[BEEF-vdW on rescaled rev-vdW-DF2 geometries] one copper atom incorporated on the nickel sublattice of NiSi at 3.3 Å below the Ni/Si-terminated (010) face, axes b < a < c (remark: the same calculation in rev-vdW-DF2 missed its lab check on pure metals): substitution energy of Cu for Ni relative to solid Cu and ferromagnetic bulk Ni = 1.27 eV, energy of segregation from the corresponding site 5.0 Å deep to this site (negative if favorable) = -0.02 eV
[PBE0-D3(BJ)//ωB97X-D3(BJ)] gas-phase dissociative electron attachment e⁻ + InCl2(SMe) → InCl(SMe)⁻ + Cl (remark: not checked against measurements): thermochemical reaction threshold ΔE(0 K) = 0.98 eV
[HSE06] F_O in amorphous In-Ga-Zn-O (In:Ga:Zn = 3:2:1), at an O site originally bonded to Ga at 1.86 Å, Ga at 1.95 Å, In at 2.15 Å, Fermi level at the conduction band minimum, against ½F2 and ½O2 (remark: a learned potential made the glass; not checked against measurements; one site in one model): formation energy in charge state -1 = 0.85 eV
[r2SCAN+rVV10] ZrO2 in the monoclinic P21/c phase, clamped to the polar phase's (111) plane at +3% biaxial strain, in its own lowest orientation: mean atomic charge of Zr from Bader analysis = 2.68 e, mean atomic charge of O from Bader analysis = -1.34 e
[ωB97M-V/SMD//B3LYP-D4 with 12 explicit outer waters] [SbCl2(OH)2]- (solvent: water), seesaw, singlet: intrinsic atomic orbital charge summed over the explicit outer waters = -0.21 e
[scalar-relativistic r2SCAN] P + Ir system (two neutral atoms in free space), lowest electronic state found, the interaction energy over the bare nuclei's repulsion (remark: not checked against measurements; lacks spin-orbit coupling, which matters here): screening function Φ(R = 0.9 Å) = 0.0107, screening function Φ(R = 1 Å) = 0.00727, screening function Φ(R = 1.1 Å) = 0.00486, screening function Φ(R = 1.2 Å) = 0.00316, screening function Φ(R = 1.3 Å) = 0.00194, screening function Φ(R = 1.4 Å) = 0.00108
[HSE06] α-quartz silicon(IV) oxide (P3_221, #154), point defect Os_Si, charge +1, spin 1/2, about C2 symmetry, nucleus: Si with 4 O at 1.59 to 1.67 Å, 3.15 Å from the atom with the most spin, mean of 2 alike (remark: the isotropic part lacks core polarization): eigenvalue of A(²⁹Si) closest to zero = -10.6 MHz, middle principal silicon-29 HFC value by magnitude = -10.8 MHz, largest-magnitude principal component of A(²⁹Si) = -15.3 MHz
[LAK on r2SCAN geometries] amorphous phase of In-Ga-Zn-O with 4:1:1 cation stoichiometry, In atom (bonded to 5 O; to 4 O without the defect; 2.75 Å from the defect) at interstitial H (charge +1; as a hydroxyl; nearest metals In at 2.7 Å, In at 2.8 Å, In at 2.9 Å, In at 3.0 Å and In at 3.1 Å) (remark: such values missed their lab check, which had only other elements; a learned potential made the glass; includes a lasting rearrangement of the glass): nuclear quadrupole interaction constant C_Q(¹¹⁵In) = 162 MHz
[ωB97M-V//ωB97X-D3(BJ)] the gas-phase dissociative electron attachment e⁻ + IrI3 → IrI2 + I⁻ (remark: not checked against measurements; a ground state's spin is unsure): thermochemical reaction threshold ΔE(0 K) = -1.73 eV
[scalar-relativistic r2SCAN] an isolated pair of neutral Li and Fe atoms, lowest electronic state found, relative to the separate atoms (remark: not checked against measurements): energy relative to the separated atoms at R = 0.07 Å = 9739.1 eV, energy relative to the separated atoms at R = 0.1 Å = 5734.4 eV, energy relative to the separated atoms at R = 0.125 Å = 4027.8 eV, energy relative to the separated atoms at R = 0.15 Å = 2968.8 eV, energy relative to the separated atoms at R = 0.2 Å = 1744.4 eV, energy relative to the separated atoms at R = 0.25 Å = 1085.9 eV
[ωB97X-D3(BJ)] gaseous MoHCl3⁺, doublet, cation of: trichlorohydridomolybdenum: least positive Hirshfeld spin population of any chlorine atom = 0.02, maximum Hirshfeld atomic spin population for Cl = 0.15
[scalar-relativistic r2SCAN] Ge + Y system (two neutral atoms in free space), lowest electronic state found, spin-unrestricted: S² expectation value at an internuclear distance of 2.2 Å = 0.78
[HSE06 + a hydrogenic model with r2SCAN's band mass] rhombohedral Sb2Te3 (R-3m), interstitial P (remark: an unsure finite-size correction; a lower state may be missing; spin-orbit coupling matters here, and is left out; this method missed its lab check): (0/-1) thermodynamic transition level above the valence band edge = 0.00 eV, (0/-1) thermodynamic transition level below the conduction band edge = 0.43 eV
[HSE06 on r2SCAN geometries] amorphous In-Ga-Zn oxide (In:Ga:Zn = 2:1:1), O atom (neighbours Zn at 1.97 Å (which has 4 O), In at 2.02 Å (4 O), In at 2.23 Å (6 O), In at 2.48 Å (6 O); 2.42 Å from the defect) at an O vacancy (charge +1; the missing O was bonded to 2 In and 2 Zn; nearest metals Zn at 1.8 Å, Zn at 1.9 Å, In at 2.0 Å, In at 2.4 Å and Ga at 3.7 Å) (remark: a learned potential made the glass; it may ionize in a larger cell; this form is never the stable one in HSE06): s-projected atomic spin population (PAW sphere) = 0.006 electrons, n_p↑ − n_p↓ within the atomic PAW sphere = 0.042 electrons
[RPBE + transition-state theory with r2SCAN vibrations] Al3Ir (P6_3/mmc, #194), point defect Al_i (remark: the same calculation in r2SCAN missed its lab check on diffusion in compounds; may depend on the cell's size; may not be converged with the cell's size; the crystal distorts easily, so it may depend on the cell): log10 of the defect diffusivity in the basal plane in cm²/s at 300 °C = -9.9
[HSE06 on r2SCAN geometries] amorphous indium-gallium oxide (2:1 In:Ga), O atom (bonded to 2 In and 2 Ga; to 1 In and 2 Ga without the defect; 2.85 Å from the defect) at an O vacancy holding one H (charge -1; as H on metal; the missing O was bonded to 2 In and 1 Ga; nearest metals In at 1.4 Å, In at 1.9 Å, Ga at 2.2 Å, In at 3.4 Å and In at 3.4 Å) (remark: such values missed their lab check; a learned potential made the glass; metals trap two of the electrons, and in HSE06 such forms are almost never as stable as charge +1): nuclear quadrupole coupling constant C_Q of ¹⁷O = 2.52 MHz